At the RPBE//rev-vdW-DF2 level, the H-transfer step CH₃CH₂OH(ad) + hfac(ad) → CH₃CH₂O(ad) + hfacH(ad) on the (111) facet of Rh (Hhfac: hexafluoroacetylacetone (enol), hfac: hexafluoroacetylacetonate) (remark: not checked against measurements) shows a reaction energy relative to isolated adsorbed species, without coadsorbate interactions of -0.01 eV.
At the HSE06 level, substitutional Nb on the Si site (Nb_Si) in quartz (SiO₂) (space group P3₂21, no. 154) (lowest-energy structure taken separately for each charge) (remark: the supercell may bias an open shell's anisotropy; not checked against measurements) shows a lowest principal value of the force dipole tensor at defect charge q = -1, Fermi level at the top of the valence band (positive when it dilates the crystal) of 1.0 eV, a second-largest principal value of the elastic dipole tensor Pij at q = -1 with the Fermi level at the valence band edge (positive sign for expansion) of 4.1 eV and a highest elastic dipole principal value for the defect with charge -1, Fermi level at the top of the valence band (expansion positive) of 8.3 eV.
At the scalar-relativistic r2SCAN level, an isolated pair of neutral O and Na atoms (lowest electronic state found, the interaction energy over the bare nuclei's repulsion) (remark: not checked against measurements) shows a screening function of the repulsive pair potential at 1.3 Å of 0.00418, a screening function of the repulsive pair potential at 1.4 Å of 0.00144, a screening function of the repulsive pair potential at 1.5 Å of -0.000528 and a screening function of the repulsive pair potential at 1.6 Å of -0.00190.
According to r2SCAN ΔSCF on r2SCAN+rVV10 geometries, a surface O atom (bonded to 2 Ru, and to Ti of the adsorbate; 0.5 Å above the adsorbate-free surface's top heavy atom) beside intact adsorbed TiI4 on (2×2)-O/Ru(0001) (0.25 ML, hcp hollow) (surface concentration Γ = 0.99 nm⁻²) (remark: its lab check passed, but had no case like this; partly dissociated, with a bond stretched by over 18%; at best metastable, as a reacted form is lower; a bond of the surface opens) has an O 1s core-level binding energy (CLBE, Fermi-level reference, aligned to one measured peak) of 530.10 eV.